When aluminum-doped ZnSe (F-43m) with a dopant concentration of 6.9×10²⁰ atoms/cm³ (3.12% of the zinc replaced) (periodic array of neutral dopants, at the undoped r2SCAN lattice, no spin-orbit coupling) is calculated with LAK on r2SCAN geometries (remark: not checked against measurements; the sampled k-points may miss some valleys), the EF − EC (undoped host with the same number of electrons in jellium) is 1.074 eV.

We ran DFT-r2SCAN on an H-occupied O vacancy in amorphous In-Al oxide with In:Al = 2:1 (mean over sites) (remark: a learned potential made the glass; not checked against measurements; leaves out levels buried in the valence band, so may be too shallow; some of its traps are shallow in r2SCAN, and may ionise in a larger cell) and found that its filled KS defect level vs. CBM, q = -1 is -0.43 eV.

When the complex formed by an interstitial H atom and Li on the Al site (H_{i}–Li_{Al}) in aluminum nitride (charge +1, spin 1, about Cs symmetry, nucleus: H with 1 N at 1.02 Å and 1 Li at 1.91 Å, part of the defect, 2.75 Å from the atom with the most spin) is calculated with r2SCAN on HSE06 geometries (remark: the ground state is unsure), the ¹H Fermi contact coupling is 1.58 MHz, the axial component b of the ¹H hyperfine tensor (with A∥ = a + 2b) is 1.39 MHz and the atomic spin population (Voronoi partitioning) is 0.007 electrons.

We ran LAK on r2SCAN geometries on an In atom (bonded to 5 O; 3.06 Å from the defect) at interstitial H (charge -1; as H on metal; nearest metals Zn at 1.6 Å, Ga at 1.8 Å, In at 3.1 Å, In at 3.3 Å and In at 3.3 Å) in amorphous phase of In-Ga-Zn-O with 3:1:1 cation stoichiometry (remark: such values missed their lab check, which had only other elements; a learned potential made the glass; usually not the lowest form at this charge) and found that its ¹¹⁵In quadrupolar coupling constant C_Q is 229 MHz.

We ran rev-vdW-DF2 on an antiparallel bilayer of GaSe-type AlSe sliding from AbbA BaaB to AbbA CbbC stacking (sites lettered from the bottom, anions in capitals) (remark: not checked against measurements; sensitive to the choice of valence shells) and found that its interlayer binding energy (in AbbA CbbC stacking) is 16.06 meV/Å², its ΔE_slide from AbbA CbbC stacking is 12.92 meV per unit cell, its sliding barrier per area (out of AbbA CbbC stacking) is 1.058 meV/Å², its activation energy for interlayer sliding from AbbA BaaB stacking is 12.73 meV per unit cell and its peak interlayer shear stress (out of AbbA CbbC stacking) is 252 MPa.

We ran DD-RSH-CAM on Rh on the Ta site (Rh_{Ta}) in ferroelectric lithium tantalate and found that its shortest Rh–O separation, defect charge -4 is 2.21 Å and its Rh dopant offset from the lattice site at q = -4 is 0.02 Å.

We ran DFT-HSE06 on the complex formed by an interstitial O atom and a substitutional S dopant (O_{i}–S_{Si}) in silicon (net spin 0 μB at charge +2 and 1 μB at charge +1) (remark: such energies were too low in their lab check) and found that its vertical optical emission energy, conduction band to defect, charge +2 before capture is 0.52 eV, its vertical photoionization energy for electron emission from charge state +1 is 0.91 eV, its vertical PL energy, valence band hole captured by the defect at q = +1 is 0.24 eV and its vertical optical transition energy for hole ionization at q = +2 is 0.62 eV.

When the reaction Cu(hfac)(vtms)* → Cu(hfac)* + vtms* on Al-terminated θ-CuAl2(001) precovered with 13.7 H per nm² (1.83 nm² cell, hfac: hexafluoroacetylacetonate, vtms: vinyltrimethylsilane, SiC5H12) is calculated with r2SCAN+rVV10//rev-vdW-DF2 (remark: the same calculation in rev-vdW-DF2 missed its lab check on clean surfaces' barriers; the barrier may be far too high, as the path may not begin at the reactant's lowest pose; the saddle has no imaginary mode on a rigid slab; the surface itself rearranges; the layer rearranges into a higher form than its reference, and a lower one may exist; may include a further rebuilding of the surface; it binds differently on the clean surface; the clean surface's value is doubtful; further bonds break past the saddle), the change in apparent activation energy relative to the clean surface, both measured from the gas phase is 1.03 eV.

We ran DFT-HSE06 on C on Si's site near the interface of nitrided SiO2 on the polar faces of 4H-SiC (0.7 Å into the 4H-SiC from interface 1, the Si face, (0001), of 4H-SiC against nitrided SiO2, at a site bonded to 3 C + 1 N) (remark: one site in one model) and found that its total spin magnetic moment (q = -2) is 0.00 μB, its closest-neighbor bond length of the C atom, to another C, charge state -2 is 1.601 Å and its atomic charge of C in the intrinsic atomic orbital basis, charge state -2 is -0.26 e.

When Mo on the Ni site (Mo_{Ni}) in Al3Ni2 (P-3m1) is calculated with optB86b-vdW on r2SCAN geometries (remark: not checked against measurements), the solution energy of Mo relative to bulk Mo and bulk Ni is 3.13 eV.

When an ordered monolayer of the carboxylic acid C13H10O2 (R-COOH → RCOO* + ½ H2, R = biphenyl-4-yl) on clean nickel (111) surface (3.85 molecules per nm², 2 per cell) is calculated with optB88-vdW on rev-vdW-DF2 geometries (remark: not checked against measurements; noisy by about 0.05 eV), the work function of the bare surface is 5.39 eV.

We ran DFT-r2SCAN on an O atom (bonded to 1 In and 3 Zn at 1.97 to 2.13 Å) in amorphous indium zinc oxide with an atomic In:Zn ratio of 1:3 (defect-free, quenched sample 6) (remark: such values missed their lab check; a learned potential made the glass) and found that its C_Q (e²qQ/h) of ¹⁷O is 2.10 MHz and its electric field gradient asymmetry parameter is 0.65.